DFT results

* TlGa31O48(210) surface in #1: r²SCAN surface energy 1.3 J/m²